DFT results

## NaCs2NF6 (Fm-3m, no. 225)
evGW0@r2SCAN results
calculated bandgap: 5.87 eV

## orthorhombic caesium lead bromide (Pnma, no. 62), -2% uniaxial strain along [001]
r2SCAN results
lattice parameter a: 9.942 Å
cell parameter along the b axis: 4.626 Å
unit-cell edge length c: 16.60 Å
crystal density: 5.043 g/cm³
avg. NN distance rNN: 3.114 Å
shortest center-to-vertex distance in the Pb coordination polyhedron: 2.861 Å
expt.: CsPbBr3 (perovskite, Pnma): a = 5.874 Å (on the paper's own axes); unstrained CsPbBr3 (orthorhombic, Pnma): density 4.86 g/cm³